Calculated properties

When V8CaSrNa4O24 [#89] is calculated with LDA (remark: doubtful: it includes the strain energy of another functional's geometry), the alloy formation enthalpy from the P4/nbm parent compounds Na2SrV4O12 and Na2CaV4O12 is 0.810 meV per atom.